compound  space group  functional  volume [Å3/atom]
As1 Ba1 Cr1 Li1 Mg1 O12 P1 Tl1  P-3  r2SCAN  13.1